PET-OMat-S (machine-learned potential) run on NbMo3Cu2Al6 (P3m1, no. 156) finished: bulk modulus = 151 GPa
PET-OMAD-S (machine-learned potential) run on ordered In1.5Ga0.5ScP3 (C222, no. 21) finished: bulk modulus = 68 GPa
PBEsol run on YCuAs2 (I4/mmm, no. 139) finished: bulk modulus = 100 GPa
PBEsol run on ordered Au2Sn0.5Si0.5Sb (Imma, no. 74) finished: bulk modulus = 100 GPa
PBEsol run on Nb4AlGeC2 (P-6m2, no. 187) finished: bulk modulus = 193 GPa
rVV10 run on ScTl5S4 (C2/m) finished: bulk modulus = 28 GPa
PBEsol run on Li4CaSb2 (R-3m) finished: bulk modulus = 34 GPa
PBEsol run on Ru3Pt2Ag (Cm, no. 8) finished: bulk modulus = 266 GPa
PET-OMat-S (machine-learned potential) run on Y2Rh2Zn (C2/c) finished: bulk modulus = 94 GPa
PBEsol run on LaScZnIn (P4_2/mmc, no. 131) finished: bulk modulus = 58 GPa
PBEsol run on Nb5Mo4 (I4/mmm, no. 139) finished: bulk modulus = 224 GPa
rVV10 run on Ca2CdI6 (C2/m, no. 12) finished: bulk modulus = 17 GPa
PBEsol run on YScN2 (Pmmm) finished: bulk modulus = 188 GPa
PET-OMAD-S (machine-learned potential) run on W3TaMo2Al2 (Pmm2, no. 25) finished: bulk modulus = 227 GPa
PET-OMat-S (machine-learned potential) run on WMo2Ru5 (Fmm2, no. 42) finished: bulk modulus = 274 GPa
MACE-MPA-0 (machine-learned potential) run on FeCo5Pt6 (P4/mmm) finished: bulk modulus = 232 GPa